crystal & case & method & remark & result \\
\hline
pseudomorphic Si$_{0.5}$Ge$_{0.5}$/Si(001) & Si atom (bonded to 2 Si at 2.36 to 2.37 Å and 1 Ge at 2.56 Å; 2.0 Å from the defect's centre; 0.8 Å into the Si from the interface) at a Ge vacancy (charge 0; 0.7 Å into the Si0.5Ge0.5 from the interface) in a stack & HSE06 ΔSCF & atoms' shifts narrowly missed their lab check; one small model of the interface; includes a wider rearrangement of the stack; atoms move off their sites; the frozen core made Si's shifts 12% too large in test molecules & core-level Si 2p binding-energy shift (relative to the same atom without the defect) 0.03 eV \\
otherwise H-covered Si(001)-2×1 & band of the bend of SiH bonded to two Si (mixed with the bend of H bonded to two Si; the lower in wavenumber of 2 such; one mode per cell) at the reacting site after the step Cl* + H* → HCl(g) (with both atoms from the first of two neighbouring top atoms that aren't dimerised (SiH-Cl and SiH-H); each site atom also has an outer H), 2.4 nm² cell & rev-vdW-DF2 & not checked against measurements; the product may have lower forms & infrared intensity (per cell, field normal to the surface) 0.1 km/mol \\
non-crystalline TiSi$_{2}$O$_{6}$ & one CO2 molecule, most favorable site in one cell, center to nearest glass atom 2.62 Å before insertion, shortest contact after insertion 2.28 Å for O–Ti, no thermal motion & r2SCAN+rVV10 & a learned potential made the glass; bonds of the glass change; for the intact gas, which may also react with the glass; counted from a lower form of the glass & harmonic wavenumber of the guest with the glass held still (7th highest mode) 150 cm-1; harmonic wavenumber of the guest with the glass held still (8th highest mode) 130 cm-1; harmonic wavenumber of the guest with the glass held still (9th highest mode) 100 cm-1 \\
bare 4H-SiC(11-20) & C atom (in CH3; bonded to 3 H, and to C of the surface) of reacted InMe3 (split into CH3In (on C and Si), CH3 (on Si) and CH3 (on C)), coverage 0.93 per nm² & PBEsol ΔSCF on r2SCAN+rVV10 geometries & not checked against measurements; other products may be lower & core-level C 1s binding-energy shift (relative to C bonded to 3 H and In in gaseous InMe3) 0.45 eV \\
amorphous InGaZnO4 of low density (5.24 g/cm³) & O atom (neighbours Ga at 1.81 Å (which has 4 O), Ga at 1.85 Å (4 O), In at 2.08 Å (5 O)), defect-free, quenched sample 5, 1 eV broadening, energy scale calibrated to ZnO's measured peak & LAK with a full core hole on r2SCAN geometries & not checked against measurements; a learned potential made the glass & peak cross-section of the O K-edge absorption (1st of 3 peaks) 1.09 Mb; peak cross-section of the O K-edge absorption (2nd of 3 peaks) 1.07 Mb; peak cross-section of the O K-edge absorption (3rd of 3 peaks) 0.38 Mb \\
amorphous In$_{2}$O$_{3}$ (a-In$_{2}$O$_{3}$) & In atom (bonded to 4 O and 1 H; to 5 O without the defect; 1.96 Å from the defect) at interstitial H (charge -1; as H on metal; nearest metals In at 1.9 Å, In at 2.0 Å, In at 2.9 Å, In at 3.3 Å and In at 3.4 Å) & DFT (r2SCAN) & such values missed their lab check, which had only other elements; a learned potential made the glass; the structure isn't a minimum in HSE06; usually not the lowest form at this charge; the sign means little, as η is near 1 & quadrupole coupling C_Q of ¹¹⁵In 218 MHz; field-gradient asymmetry η 0.91 \\
reaction Al(CH3CH(CH2)CH3)(Me-amd)* → Al(Me-amd)* + CH3CH(CH2)CH3* on Al-terminated NiAl(100) & Me-amd: N,N'-dimethylacetamidinate & rev-vdW-DF2 & this method puts whole depositions too far uphill & reaction energy (each species adsorbed separately) -0.04 eV \\
the intermediate in the aqueous cleavage of the Si-O bond of Si(OSiH3)(OH)2-OSiH3 (a cluster model of SiO2) by F⁻ & 1 further explicit water, etchant at 1 mol/L, associative path; at this point: adduct & ωB97M-V/SMD//B3LYP-D4 & - & Si-O Wiberg bond order (bond to the leaving group) 0.53; intrinsic atomic orbital charge on the central Si 1.89 e; intrinsic atomic orbital charge on the leaving O -1.02 e; Si-F Wiberg bond order (new bond) 0.45 \\